{"formula": "Cu2InGaS4", "sg": "I-4", "xc": "DFT (PBEsol)", "lattice constant a [Å]": 5.394, "lattice constant c [Å]": 10.82, "density [g/cm³]": 4.640, "mean distance to the nearest neighbour [Å]": 2.309}
{"formula": "ordered In0.25Ga0.75S", "sg": "P3m1", "case": "+1.5% uniaxial strain along [1-100]", "xc": "PBE+D3(BJ)", "lattice constant a [Å]": 3.706, "lattice constant c [Å]": 15.54, "density [g/cm³]": 4.102, "mean distance to the nearest neighbour [Å]": 2.404, "shortest distance from Ga to its first shell of neighbours [Å]": 2.373, "longest distance from Ga to its first shell of neighbours [Å]": 2.618}
{"formula": "B2NP", "sg": "Imm2", "xc": "rVV10", "lattice constant a [Å]": 2.882, "lattice constant b [Å]": 28.26, "lattice constant c [Å]": 5.076, "density [g/cm³]": 2.140, "mean distance to the nearest neighbour [Å]": 1.623}
{"formula": "W3Mo2", "sg": "C2/m", "case": "-1.6% biaxial strain in the (001) plane", "xc": "r2SCAN meta-GGA", "lattice constant a [Å]": 9.850, "lattice constant b [Å]": 3.114, "lattice constant c [Å]": 7.056, "density [g/cm³]": 15.88, "mean distance to the nearest neighbour [Å]": 2.704, "shortest distance from W to its first shell of neighbours [Å]": 2.703}
{"formula": "ZrTiNb2N4", "sg": "R3m", "case": "-1% biaxial strain in the (0001) plane", "xc": "r2SCAN meta-GGA", "lattice constant a [Å]": 3.094, "lattice constant c [Å]": 30.83, "density [g/cm³]": 7.425, "mean distance to the nearest neighbour [Å]": 2.181, "shortest distance from Zr to its first shell of neighbours [Å]": 2.241, "longest distance from Zr to its first shell of neighbours [Å]": 2.258}
{"formula": "HfNb3Si4", "sg": "Pmmm", "case": "at 16 GPa", "xc": "DFT (PBEsol)", "lattice constant a [Å]": 3.522, "lattice constant b [Å]": 4.444, "lattice constant c [Å]": 7.423, "density [g/cm³]": 8.141, "mean distance to the nearest neighbour [Å]": 2.550, "shortest distance from Si to its first shell of neighbours [Å]": 2.536}
{"formula": "SnZrGe2Si2N8", "sg": "Pm", "case": "+1.5% biaxial strain in the (010) plane", "xc": "DFT (PBE)", "lattice constant a [Å]": 8.392, "lattice constant b [Å]": 3.128, "lattice constant c [Å]": 8.431, "density [g/cm³]": 4.520, "mean distance to the nearest neighbour [Å]": 1.842, "shortest distance from Sn to its first shell of neighbours [Å]": 2.002}
{"formula": "Hf3Zr3CN5", "sg": "Cm", "case": "+1% uniaxial strain along [100]", "xc": "DFT (PBE)", "lattice constant a [Å]": 12.39, "lattice constant b [Å]": 3.184, "lattice constant c [Å]": 7.766, "density [g/cm³]": 10.17, "mean distance to the nearest neighbour [Å]": 2.280, "shortest distance from N to its first shell of neighbours [Å]": 2.275}
{"formula": "alpha-Si3N4", "case": "+2% biaxial strain in the (0001) plane", "xc": "DFT (PBEsol)", "lattice constant a [Å]": 7.945, "lattice constant c [Å]": 5.590, "density [g/cm³]": 3.049, "mean distance to the nearest neighbour [Å]": 1.750, "shortest distance from Si to its first shell of neighbours [Å]": 1.741, "longest distance from Si to its first shell of neighbours [Å]": 1.771, "expt.": "unstrained Si3N4 (α, P31c): a = 7.748 Å (X-ray diffraction), density = 3.2 g/cm³ (ceramic, hot pressed)"}
{"formula": "WMoAl10", "sg": "P312", "xc": "DFT (PBE)", "lattice constant a [Å]": 4.916, "lattice constant c [Å]": 8.886, "density [g/cm³]": 4.908, "mean distance to the nearest neighbour [Å]": 2.755, "shortest distance from Mo to its first shell of neighbours [Å]": 2.751, "longest distance from Mo to its first shell of neighbours [Å]": 2.838}
{"formula": "MgCdZn2O4", "sg": "Pm", "case": "+0.8% biaxial strain in the (001) plane", "xc": "DFT (PBE)", "lattice constant a [Å]": 5.471, "lattice constant b [Å]": 3.389, "lattice constant c [Å]": 5.829, "density [g/cm³]": 5.094, "mean distance to the nearest neighbour [Å]": 2.024, "shortest distance from Zn to its first shell of neighbours [Å]": 1.973}
{"formula": "W2MoReS8", "sg": "P-6m2", "xc": "rev-vdW-DF2", "lattice constant a [Å]": 3.171, "lattice constant c [Å]": 24.65, "density [g/cm³]": 7.010, "mean distance to the nearest neighbour [Å]": 2.412}